DFT results

* amorphous ternary oxide containing gallium and zinc in a mole ratio of 1 to 1, Zn atom (bonded to 5 O at 1.95 to 2.27 Å), pristine, quenched model 7: r²SCAN (remark: such values missed their lab check; a learned potential made the glass) ⁶⁷Zn quadrupolar coupling constant C_Q -18.8 MHz, asymmetry parameter η of the electric field gradient tensor 0.68
* amorphous ternary oxide containing indium and zinc in a mole ratio of 1 to 2, Zn atom (neighbours O at 1.95, 2.03, 2.03 and 2.09 Å; nearest metal Zn at 2.86 Å; 3.27 Å from the defect) at an O vacancy (charge +2; the missing O was bonded to 1 In and 3 Zn; nearest metals Zn at 1.6 Å, Zn at 2.2 Å, Zn at 2.2 Å, In at 3.2 Å and In at 3.3 Å): LAK on r²SCAN geometries (remark: such values missed their lab check; a learned potential made the glass; includes a lasting rearrangement of the glass) ⁶⁷Zn quadrupolar coupling constant C_Q -12.1 MHz, asymmetry parameter η of the electric field gradient tensor 0.81
* amorphous ternary oxide containing indium and zinc in a mole ratio of 1 to 5, Zn atom (bonded to 3 O and 1 H; to 3 O without the defect; 1.72 Å from the defect) at two interstitial H from a split H2 (charge 0; as one H on metal and a hydroxyl; the metals nearest to either H are Zn at 1.7 Å, Zn at 1.7 Å, Zn at 2.3 Å, Zn at 2.4 Å and Zn at 2.6 Å): r²SCAN (remark: such values missed their lab check; a learned potential made the glass) ⁶⁷Zn quadrupolar coupling constant C_Q 20.9 MHz, asymmetry parameter η of the electric field gradient tensor 0.86
* amorphous ternary oxide containing gallium and zinc in a mole ratio of 2 to 1, Zn atom (bonded to 3 O; 3.89 Å from the defect) at an O vacancy holding two H (charge +2; as one H on metal and a hydroxyl; the missing O was bonded to 2 Ga and 1 Zn; nearest metals Ga at 1.8 Å, Ga at 1.9 Å, Zn at 3.2 Å, Ga at 3.4 Å and Ga at 3.5 Å): LAK on r²SCAN geometries (remark: such values missed their lab check; a learned potential made the glass) ⁶⁷Zn quadrupolar coupling constant C_Q 44.9 MHz
* amorphous ternary oxide containing gallium and zinc in a mole ratio of 1 to 2, Zn atom (bonded to 4 O; 3.74 Å from the defect) at an O vacancy with one H 2.4 Å away (charge -1; as H on metal; the missing O was bonded to 1 Ga and 3 Zn; the metals nearest to the vacant site are Zn at 1.6 Å, Ga at 1.8 Å, Zn at 2.0 Å, Zn at 2.5 Å and Zn at 3.5 Å): LAK on r²SCAN geometries (remark: such values missed their lab check; a learned potential made the glass; metals trap two of the electrons, and in HSE06 such forms are almost never as stable as charge +1) ⁶⁷Zn quadrupolar coupling constant C_Q 24.9 MHz
* amorphous ternary oxide containing gallium and zinc in a mole ratio of 1 to 5, Zn atom (bonded to 4 O; 3.95 Å from the defect) at interstitial H (charge +1; as a hydroxyl; nearest metals Zn at 2.4 Å, Ga at 2.5 Å, Zn at 2.6 Å, Zn at 2.6 Å and Zn at 2.8 Å): r²SCAN (remark: such values missed their lab check; a learned potential made the glass; includes a lasting rearrangement of the glass) ⁶⁷Zn quadrupolar coupling constant C_Q 28.9 MHz, asymmetry parameter η of the electric field gradient tensor 0.40
* amorphous ternary oxide containing indium and zinc in a mole ratio of 1 to 3, Zn atom (neighbours O at 1.97, 1.98 and 2.12 Å; H at 1.63 Å; nearest metal Zn at 2.93 Å; 1.63 Å from the defect) at interstitial H (charge -1; as H on metal; nearest metals Zn at 1.6 Å, Zn at 1.7 Å, Zn at 2.8 Å, Zn at 3.1 Å and Zn at 3.2 Å): HSE06 on r²SCAN geometries (remark: such values missed their lab check; a learned potential made the glass; usually not the lowest form at this charge; includes a lasting rearrangement of the glass) ⁶⁷Zn quadrupolar coupling constant C_Q 12.4 MHz, asymmetry parameter η of the electric field gradient tensor 0.32
* amorphous In-Ga-Zn oxide (In:Ga:Zn = 2:1:3), Zn atom (bonded to 4 O; 3.54 Å from the defect) at an O vacancy (charge +2; the missing O was bonded to 1 Ga and 3 Zn; nearest metals Zn at 2.3 Å, Zn at 2.4 Å, Zn at 2.6 Å, Ga at 3.0 Å and Zn at 3.4 Å): r²SCAN (remark: such values missed their lab check; a learned potential made the glass) ⁶⁷Zn quadrupolar coupling constant C_Q 20.0 MHz, asymmetry parameter η of the electric field gradient tensor 0.30
* amorphous In-Ga-Zn-O (In:Ga:Zn = 1:1:2), Zn atom (with a share of the trapped electrons; neighbours O at 1.96, 1.96 and 2.19 Å; nearest metal Ga at 2.51 Å; 1.58 Å from the defect) at an O vacancy holding one H (charge -1; as H on metal; the missing O was bonded to 1 Ga and 2 Zn; nearest metals Zn at 1.6 Å, Ga at 1.7 Å, Zn at 2.1 Å, Zn at 3.2 Å and Ga at 3.3 Å): HSE06 on r²SCAN geometries (remark: such values missed their lab check; a learned potential made the glass; it may ionize in a larger cell; metals trap two of the electrons, and in HSE06 such forms are almost never as stable as charge +1) ⁶⁷Zn quadrupolar coupling constant C_Q 22.1 MHz, asymmetry parameter η of the electric field gradient tensor 0.24
* amorphous In-Ga-Zn-O (In:Ga:Zn = 2:1:2), Zn atom (bonded to 4 O; 3.27 Å from the defect) at an O vacancy holding two H (charge 0; as two H on metals; the missing O was bonded to 1 In, 1 Ga and 1 Zn; nearest metals Ga at 1.7 Å, Zn at 2.1 Å, In at 2.2 Å, Zn at 3.4 Å and Ga at 3.5 Å): r²SCAN (remark: such values missed their lab check; a learned potential made the glass) ⁶⁷Zn quadrupolar coupling constant C_Q -20.1 MHz, asymmetry parameter η of the electric field gradient tensor 0.57
* amorphous In-Ga-Zn-O (In:Ga:Zn = 1:3:6), Zn atom (bonded to 4 O at 1.98 to 2.01 Å), pristine, quenched model 6: r²SCAN (remark: such values missed their lab check; a learned potential made the glass) ⁶⁷Zn quadrupolar coupling constant C_Q 34.6 MHz, asymmetry parameter η of the electric field gradient tensor 0.22
* amorphous ternary oxide containing indium and zinc in a mole ratio of 1 to 1, Zn atom (bonded to 4 O at 1.93 to 2.05 Å), pristine, quenched model 5: r²SCAN (remark: such values missed their lab check; a learned potential made the glass) ⁶⁷Zn quadrupolar coupling constant C_Q 16.8 MHz, asymmetry parameter η of the electric field gradient tensor 0.45
* amorphous ternary oxide containing gallium and zinc in a mole ratio of 5 to 1, Zn atom (bonded to 4 O at 1.91 to 2.11 Å), pristine, quenched model 7: r²SCAN (remark: such values missed their lab check; a learned potential made the glass) ⁶⁷Zn quadrupolar coupling constant C_Q -25.8 MHz, asymmetry parameter η of the electric field gradient tensor 0.78
* amorphous In-Ga-Zn-O (In:Ga:Zn = 3:2:1), Zn atom (bonded to 4 O; 2.98 Å from the defect) at an O vacancy holding one H (charge +1; as H on metal; the missing O was bonded to 1 In, 2 Ga and 1 Zn; nearest metals Ga at 1.8 Å, In at 2.0 Å, Ga at 2.6 Å, Zn at 3.1 Å and Ga at 3.2 Å): LAK on r²SCAN geometries (remark: such values missed their lab check; a learned potential made the glass) ⁶⁷Zn quadrupolar coupling constant C_Q 39.5 MHz
* amorphous In-Ga-Zn-O (In:Ga:Zn = 1:4:1), Zn atom (bonded to 4 O; 2.74 Å from the defect) at interstitial H (charge -1; as H on metal; nearest metals Ga at 1.6 Å, Zn at 2.7 Å, Ga at 3.1 Å, Ga at 3.2 Å and Zn at 3.3 Å): LAK on r²SCAN geometries (remark: such values missed their lab check; a learned potential made the glass; usually not the lowest form at this charge) ⁶⁷Zn quadrupolar coupling constant C_Q 21.9 MHz
* amorphous In-Ga-Zn-O (In:Ga:Zn = 3:1:1), Zn atom (bonded to 4 O; 2.69 Å from the defect) at interstitial H (charge -1; as a hydroxyl; nearest metals Zn at 2.4 Å, Zn at 2.7 Å, In at 2.7 Å, In at 2.9 Å and In at 2.9 Å): HSE06 on r²SCAN geometries (remark: such values missed their lab check; a learned potential made the glass; metals trap two of the electrons, and in HSE06 such forms are almost never as stable as charge +1; includes a lasting rearrangement of the glass) ⁶⁷Zn quadrupolar coupling constant C_Q -15.7 MHz
* amorphous In-Ga-Zn-O (In:Ga:Zn = 1:1:4), Zn atom (bonded to 5 O; 3.33 Å from the defect) at interstitial H (charge -1; as H on metal; nearest metals Zn at 1.6 Å, Zn at 1.7 Å, In at 2.9 Å, In at 2.9 Å and Zn at 3.0 Å): HSE06 on r²SCAN geometries (remark: such values missed their lab check; a learned potential made the glass; usually not the lowest form at this charge) ⁶⁷Zn quadrupolar coupling constant C_Q -8.8 MHz
* amorphous In-Ga-Zn-O (In:Ga:Zn = 5:1:6), Zn atom (bonded to 5 O; 3.99 Å from the defect) at an O vacancy (charge +2; the missing O was bonded to 4 Zn; nearest metals Zn at 2.0 Å, Zn at 2.1 Å, Zn at 2.1 Å, Zn at 2.3 Å and Ga at 3.3 Å): HSE06 on r²SCAN geometries (remark: such values missed their lab check; a learned potential made the glass; the sign means little, as η is near 1) ⁶⁷Zn quadrupolar coupling constant C_Q -20.6 MHz